First-principles data

Task: estimate the r2SCAN ΔSCF on r2SCAN+rVV10 geometries result for a C atom (in C2HF3O2; bonded to 2 O and C, and to C of the surface) of reacted CF3COOH (turned into C3H4F3O2 (with CH3 from the slab, on Si)) on OSiMe3- and OH-terminated amorphous SiO2 (2.1 and 2.1 per nm², respectively) (at a coverage of 0.69/nm²) (remark: not checked against measurements; one small patch, and a learned potential made the glass; the surface is metastable, as it has a lower form; other products may be lower).
Answer: C 1s binding energy minus that of C bonded to 2 O and C in gaseous CF3COOH -2.92 eV, C 1s chemical shift in the initial-state approximation, referenced to carbon bonded to 2 O and one C in the free CF3COOH molecule -1.39 eV and final-state contribution to the C 1s core-level shift relative to C bonded to 2 O and C in gas-phase CF3COOH -1.53 eV